At the r²SCAN+rVV10 level, La4PtTe2S [P2/m] shows an unscreened plasma energy of the conduction electrons of 2.35 eV, an unscreened plasma energy (minimum over polarisation directions) of 1.70 eV, a lowest plasmon energy ħω_pl of 11.17 eV, a solar absorptance at zero transmittance of 62 %, a T_vis of a 10 nm film of 69 % and a hyperbolic window width of 0.00 eV. At the r²SCAN level, P3 Si1 Ti2 [P-4m2] shows an unscreened plasma energy of the conduction electrons of 3.78 eV, an unscreened plasma energy (minimum over polarisation directions) of 1.59 eV, a lowest plasmon energy ħω_pl of 20.22 eV, a solar absorptance at zero transmittance of 49 %, a T_vis of a 10 nm film of 16 % and a hyperbolic window width of 0.00 eV. According to r²SCAN, Sr2IrIn2 [C2/m] has an unscreened plasma energy of the conduction electrons of 3.08 eV, an unscreened plasma energy (minimum over polarisation directions) of 1.92 eV, a lowest plasmon energy ħω_pl of 11.03 eV, a −ε′/ε″ (633 nm) of 0.04, a solar absorptance at zero transmittance of 44 % and a T_vis of a 10 nm film of 32 %. According to r²SCAN, Mg8AuZn2 intermetallic [Immm] has an unscreened plasma energy of the conduction electrons of 6.04 eV, an unscreened plasma energy (minimum over polarisation directions) of 5.63 eV, a lowest plasmon energy ħω_pl of 11.26 eV, a −ε′/ε″ (633 nm) of 0.79, a solar absorptance at zero transmittance of 24 % and a T_vis of a 10 nm film of 14 %.